trigonal Mg2PdF6 (P-31m, No. 162) by PBEsol with ACBN0's U's → average p-shell U value of the most electronegative anion from the ACBN0 functional 11.60 eV